Simulation summary

Q: What does HSE06+D3 give for Br$_3$F in Cmc2$_1$ (under an applied pressure of 2 GPa)?
A: The a-axis lattice constant is 6.729 Å, the b is 8.257 Å, the cell parameter along the c axis is 7.356 Å, the ρ is 4.205 g/cm³, the average distance from each atom to its closest neighbor is 2.102 Å and the shortest Br–X distance (X in the first shell) is 1.865 Å.

Task: estimate the DFT-PBEsol result for Mg4Bi2O in I4/mmm.
Answer: volume per atom 20 Å³/atom

Task: estimate the HISS result for Cu2MnHfS4 in Fmm2.
Answer: total magnetic moment per atom 0.0 μB per atom

Task: estimate the DFT-HSE06 result for K3SbO4 in P-43n (-1.5% biaxial strain in the (001) plane).
Answer: calculated smallest direct gap 4.504 eV, E(ε) − E(0) 2.481 meV/atom and average in-plane stress (tensile positive) -1.135 GPa

Q: What does DFT-r2SCAN give for Mg$_6$BiSbN in F$\bar{4}$3m ((001) plane strained biaxially by +3%)?
A: The mean density of states in a window of roughly ±0.2 eV centred on E$_F$ is 0.348 states/eV per atom, the E(ε) − E(0) is 3.276 meV/atom and the average in-plane stress (tensile positive) is 1.258 GPa.

Task: estimate the HISS result for CuV$_2$O$_6$ (copper metavanadate) in P$\bar{1}$ (+2% axial strain along [001] at fixed cross-section).
Answer: calculated band gap 4.4 eV

Task: estimate the DFT-PBEsol result for Rb$_2$SnH$_5$F in I4mm (uniaxial strain ε = +1.5% along [100]).
Answer: calculated smallest direct gap 2.088 eV

Q: What does DFT-HSE06 give for Mg$_2$GeO$_4$ (magnesium orthogermanate) in I$\bar{4}$2d?
A: The calculated band gap is 5.2 eV.
Experimentally, Mg2GeO4 (spinel, Fd-3m) has an optical gap of 5.1 eV (film, spectroscopic ellipsometry).

Q: What does DFT-PBEsol give for TiZnBi in I4/mmm?
A: The volume per atom is 20 Å³/atom.

Task: estimate the DFT-PBEsol result for PtNi$_4$ in I4/mmm (AFM stacking of FM (110) layers).
Answer: ρ 12.58 g/cm³ and average distance from each atom to its closest neighbor 2.445 Å

Task: estimate the AM05 result for FePd4Ni4 in I4/mmm.
Answer: total magnetic moment per atom 0.8 μB per atom

Q: What does vdW-DF-C09 give for Cu2HgIn2S5 in Cm?
A: The calculated band gap is 0.0 eV.